r2SCAN+rVV10 predicts that the reaction O-ZnMe* + H → O-Zn* + CH4 (ligand's removal by a hydrogen atom; following O-H* + ZnMe2 → O-ZnMe* + CH4; the grafted Zn is bonded to one O of the surface) on α-cristobalite SiO2(101) with 4.9 Q3 silanols (single Si-OH) per nm² (surface supercell of 1.63 nm²) (remark: not checked against measurements) has a ΔE_ads before reaction (negative if bound) of -0.03 eV, a reaction energy from separated reactants to separated products of -1.47 eV, a ΔE_rxn from the separated reactants to the adsorbed products, prior to desorption of -1.62 eV and a desorption energy of the gas-phase product of 0.15 eV. rev-vdW-DF2//r2SCAN+rVV10 predicts that the reaction OH* + H2S → SH* + H2O (surface group's replacement) on hydroxylated bixbyite In2O3(111), with 3.4 bridging OH per nm² (1.78 nm² cell) (remark: not checked against measurements) has a ΔE_ads before reaction (negative if bound) of -0.52 eV. ωB97M-V//r2SCAN+rVV10 gives the reaction O-H* + Ni(acac)2 → O-Ni(acac)* + Hacac (first ligand exchange) on hydroxyl-terminated α-Al2O3(0001), 15.3 bridging OH per nm² (surface supercell of 1.37 nm²) (remark: not checked against measurements; a structure isn't fully relaxed) a ΔE_ads before reaction (negative if bound) of -1.79 eV. rev-vdW-DF2//r2SCAN+rVV10 gives the etch step (*Si)2(*SiH)SiH + H2O2(g) → (*Si)(*SiH)SiH(OH) + *Si(OH) (H2O2 breaking the Si-Si back bond; doped with P; P in place of a subsurface Si, two bonds from the site) on Si(100)-(2×1):H with one H per dimer atom (in-plane cell area of 1.18 nm²) (remark: not checked against measurements; a state is metallic, and so sensitive to the k-mesh) an energy of adsorption before reaction (negative = favourable) of -0.30 eV. ωB97M-V//r2SCAN+rVV10 predicts that the reaction OH* + H2O2 → OOH* + H2O (surface group's replacement) on hydroxyl-terminated β-Ga2O3(010), 5.8 terminal OH and 5.8 bridging OH per nm² (surface supercell of 1.37 nm²) (remark: not checked against measurements) has a ΔE_ads before reaction (negative if bound) of -1.00 eV, a reaction energy from separated reactants to separated products of 0.40 eV, an energy change from the separated reactants to the separated products, at the energetically preferred site found of -0.19 eV, a ΔE_rxn from the separated reactants to the adsorbed products, prior to desorption of -0.82 eV and a desorption energy of the gas-phase product of 1.22 eV. rev-vdW-DF2//r2SCAN+rVV10 predicts that the etch step Br2(g) → Br (on a further Ge) + Br (on a further Ge), with the surface's Ge-Ge and Ge-Ge parted, and Ge-H formed (the first reaction of Br2 near the Ge-Ge back bond of (*Ge)GeBr3) on H-covered Ge(111) with one adatom bound to each topmost Ge (in-plane cell area of 1.25 nm²) (remark: not checked against measurements) has an energy of adsorption before reaction (negative = favourable) of -0.48 eV and an energy of the product state with respect to the non-interacting reactants of -0.47 eV. HSE06-D3(BJ)//r2SCAN+rVV10 predicts that the etch step *PH + HCl(g) → Cl (on 1 In) + *PH-H (HCl splitting its H-Cl bond; once the site has reacted with 1 HCl) on uncovered InP (110) crystal face (in-plane cell area of 1.47 nm²) (remark: not checked against measurements) has an energy of adsorption before reaction (negative = favourable) of -0.86 eV and an energy of the product state with respect to the non-interacting reactants of -0.53 eV. HSE06-D3(BJ)//r2SCAN+rVV10 predicts that the reaction TiCl4 → TiCl3* + Cl* (dissociative adsorption) on clean TiO2(110) surface of rutile (surface supercell of 1.15 nm²) (remark: not checked against measurements; sensitive to the slab's thickness) has a ΔE_ads before reaction (negative if bound) of -1.02 eV, an overall reaction energy, from the separated reactants to the product of -2.21 eV and a reaction energy relative to the separated reactants, product at the best site found of -3.05 eV. rev-vdW-DF2//r2SCAN+rVV10 predicts that the ligand transfer Cl* + Ga(CH3)3 → CH3* + GaCl(CH3)2, which hands CH3 to a top Mg atom (originally bonded to 5 Cl) on (10-14) MgCl2 (cell area 1.56 nm²) (remark: not checked against measurements) has an adsorption energy of the reactant in the initial state, negative when bound of -0.65 eV and a reaction energy from the separated reactants to the separated products of 1.07 eV. RPBE//r2SCAN+rVV10 predicts that the ligand transfer F* + PCl3 → Cl* + PFCl2, which hands Cl to a top Zn atom (originally bonded to 4 F and 1 O) on fluorinated wurtzite ZnO(10-10) with 11.9 F/nm² (cell area 1.34 nm²) (remark: not checked against measurements; the surface is metastable, as it has a lower form) has an adsorption energy of the reactant in the initial state, negative when bound of 0.61 eV, a ΔE_rxn (separated reactants → adsorbed products, before desorption) of 1.06 eV and an E_rxn for the most stable form of the surface found, isolated reactants to isolated products of -0.60 eV. RPBE//r2SCAN+rVV10 predicts that the reaction Ta-N-H* + AlCl3 → Ta-N-AlCl2* + HCl (next cycle's ligand exchange; following N-H* + TaCl5 → N-TaCl4* + HCl and then N-TaCl4* + NH3 → N-TaCl3(NH2)* + HCl and then N-TaCl3(NH2)* + NH3 → N-TaCl2(NH2)2* + HCl and then N-TaCl2(NH2)2* + NH3 → N-TaCl(NH2)3* + HCl and then N-TaCl(NH2)3* + NH3 → N-Ta(NH2)4* + HCl; the grafted Ta is bonded to one NH of the surface) on (0001) face of β-Si3N4 bearing 6.0 NH2 and 6.0 NH per 100 Å² (simulation cell of area 1.50 nm²) (remark: not checked against measurements) has a pre-reaction adsorption energy (negative = energetically favorable) of -1.70 eV, a reaction energy from separated reactants to separated products of -0.15 eV, an E_rxn at the preferred site among those considered (non-interacting reactants to non-interacting products) of -0.73 eV, an energy of the adsorbed products relative to the separated reactants, prior to desorption of -1.32 eV and an E_des of the gas-phase product of 1.17 eV. HSE06-D3(BJ)//r2SCAN+rVV10 with a CCSD(T) cluster correction predicts that the etch step (*C)2(*CH)CH + H2O(g) → (*C)(*CH)CH(OH) + *CH (H2O breaking the C-C back bond) on H-terminated diamond(100)-(2×1), one H per dimer atom (in-plane cell area of 1.01 nm²) (remark: not checked against measurements) has an energy of adsorption before reaction (negative = favourable) of -0.10 eV and an energy of the product state with respect to the non-interacting reactants of 3.61 eV. RPBE//r2SCAN+rVV10 gives the ligand transfer F* + SiCl3(CH3) → Cl* + SiFCl2(CH3), which hands Cl to a top Al atom (originally bonded to 5 F) on α-AlF3(01-12) at the pentacoordinated surface site (cell area 1.92 nm²) (remark: not checked against measurements) an adsorption energy of the reactant in the initial state, negative when bound of 0.24 eV and a ΔE_rxn (separated reactants → adsorbed products, before desorption) of 0.80 eV. RPBE//r2SCAN+rVV10 gives the reaction B(C2H5)3(g) → B(C2H5)2* + C2H5* (dissociative adsorption; B(C2H5)2 goes to the N atom and C2H5 to the Ga atom) at two bonded surface atoms (bare Ga and bare N) on GaN(11-20) (clean surface) (simulation cell of area 1.14 nm²) (remark: not checked against measurements) a pre-reaction adsorption energy (negative = energetically favorable) of 0.19 eV and a ΔE from reactants at infinite separation to product of -0.54 eV. r2SCAN+rVV10 gives the reaction AlCl3(g) + NH2* → NH(AlCl2)* + HCl(g) (exchange with a surface group; the two bonds swap partners) at a surface In atom on InN (10-10) surface, otherwise clean (neighbouring N atom carrying H, lateral cell area 1.61 nm²) (remark: not checked against measurements; the surface rearranged as it relaxed) a ΔE_ads before reaction (negative if bound) of -3.80 eV. r2SCAN+rVV10 predicts that the reaction NH2N(CH3)2(g) → NH2* + N(CH3)2* (dissociative adsorption; NH2 goes to the Sb atom and N(CH3)2 to the Ga atom) at two bonded surface atoms (bare Ga and bare Sb) on clean (110) face of GaSb (surface supercell of 1.58 nm²) (remark: not checked against measurements) has a ΔE_ads before reaction (negative if bound) of -1.35 eV and an overall reaction energy, from the separated reactants to the product of -1.51 eV. HSE06-D3(BJ)//r2SCAN+rVV10 gives the ligand transfer F* + SiF2Cl2 → Cl* + SiF3Cl, which hands Cl to a top Hf atom (originally bonded to 5 F and 3 O) on fluorinated (-111) facet of m-HfO2 carrying 18.3 F per square nanometre (cell area 1.31 nm²) (remark: not checked against measurements; the starting site has a lower form; the surface is metastable, as it has a lower form) an adsorption energy of the reactant in the initial state, negative when bound of -0.59 eV, a ΔE_rxn (separated reactants → adsorbed products, before desorption) of -0.16 eV and an E_rxn for the most stable form of the surface found, isolated reactants to isolated products of -0.20 eV. rev-vdW-DF2//r2SCAN+rVV10 gives the etch step HBr(g) → Br (on 1 W) + H (on 1 O) (HBr splitting its H-Br bond, starting over W and O) on pristine monoclinic WO3(001) (cell area 1.08 nm²) (remark: not checked against measurements) an adsorption energy of the reactant in the initial state, negative when bound of -0.52 eV and a reaction energy ΔE_r from the isolated reactants to the product of -0.58 eV. RPBE//r2SCAN+rVV10 gives the ligand transfer Cl* + H(Me2amd) → Me2amd* + HCl (Me2amd = N,N'-dimethylacetamidinate), which hands Me2amd to a top Co atom (originally bonded to 5 Cl) on (10-14) CoCl2 (cell area 1.49 nm²) (remark: not checked against measurements) an adsorption energy of the reactant in the initial state, negative when bound of -0.46 eV, a ΔE_rxn (separated reactants → adsorbed products, before desorption) of 1.29 eV and an E_rxn for the most stable form of the surface found, isolated reactants to isolated products of 0.75 eV. HSE06-D3(BJ)//r2SCAN+rVV10 gives the ligand transfer F* + SiHCl(CH3)2 → H* + SiFCl(CH3)2, which hands H to a top Zn atom (originally bonded to 5 F) on (110) ZnF2 (cell area 1.65 nm²) (remark: not checked against measurements) an adsorption energy of the reactant in the initial state, negative when bound of -1.06 eV, a reaction energy from the separated reactants to the separated products of -0.07 eV, a ΔE_rxn (separated reactants → adsorbed products, before desorption) of -1.14 eV and a desorption energy of the volatile product of 1.08 eV. RPBE//r2SCAN+rVV10 predicts that the etch step (*Ge)GeCl3 + H(g) → *Ge• + GeHCl3(g) (H• breaking the last Ge-Ge back bond; once the site has reacted with 2 Cl2) on (2×1) Si0.5Ge0.5(100) with one chlorine atom chemisorbed on each atom of the surface dimers (at a site with one Ge that starts bonded to Cl at 2.17, Cl at 2.17, Cl at 2.19 and Ge at 2.57 Å, whose 2.57 Å bond breaks, 1.22 nm² cell) (remark: not checked against measurements; includes the strain of a crowded layer; one random arrangement of the alloy) has an energy of adsorption before reaction (negative = favourable) of 0.08 eV. HSE06-D3(BJ)//r2SCAN+rVV10 gives the ligand transfer F* + Sn(acac)2 → acac* + SnF(acac), which hands acac to a top Hf atom (originally bonded to 6 F) on amorphous HfOF2 (1.39 nm² cell) (remark: not checked against measurements; one site of one small amorphous model) an adsorption energy of the reactant in the initial state, negative when bound of -1.31 eV, a reaction energy from the separated reactants to the separated products of -0.88 eV, a ΔE_rxn (separated reactants → adsorbed products, before desorption) of -1.74 eV and a desorption energy of the volatile product of 0.85 eV. RPBE//r2SCAN+rVV10 predicts that the reaction O-H* + WF6 → O-WF5* + HF (first ligand exchange) on GaAs(110) with OH on every surface Ga and H on every surface As, one per atom (surface supercell of 1.35 nm²) (remark: not checked against measurements) has a ΔE_ads before reaction (negative if bound) of 0.40 eV, a reaction energy from separated reactants to separated products of -0.20 eV, a ΔE_rxn from the separated reactants to the adsorbed products, prior to desorption of -0.54 eV and a desorption energy of the gas-phase product of 0.34 eV. rev-vdW-DF2//r2SCAN+rVV10 gives the reaction ZrCl4 → ZrCl3* + Cl* (dissociative adsorption) on InGaZnO4 (amorphous, bare surface) (simulation cell of area 1.16 nm²) (remark: not checked against measurements; one patch of a glass that a learned potential made) a pre-reaction adsorption energy (negative = energetically favorable) of -3.23 eV, a ΔE from reactants at infinite separation to product of -2.89 eV and a ΔE from the isolated reactants to the product at the lowest-energy site found of -3.30 eV. RPBE//r2SCAN+rVV10 predicts that the etch step NF3(g) → F (on 1 In) + NF2 (on 1 As) (NF3 breaking its N-F bond) on uncovered In0.5Ga0.5As (110) crystal face (in-plane cell area of 1.46 nm²) (remark: not checked against measurements; the alloy is an ordered stand-in) has an energy of adsorption before reaction (negative = favourable) of 0.19 eV and an energy of the product state with respect to the non-interacting reactants of -1.26 eV. rev-vdW-DF2//r2SCAN+rVV10 gives the reaction NH3(g) + C2H5* → NH2* + C2H6(g) (exchange with a surface group; the molecule's H atom bonds to the surface group's C atom, and the rest of the molecule stays on the surface) at a surface Al atom on otherwise adsorbate-free AlN(10-10) (one N neighbour carrying H, 1.23 nm² slab cell) (remark: not checked against measurements) a pre-reaction adsorption energy (negative = energetically favorable) of -1.92 eV, a reaction energy from separated reactants to separated products of -1.15 eV, an energy of the adsorbed products relative to the separated reactants, prior to desorption of -1.53 eV and an E_des of the gas-phase product of 0.39 eV.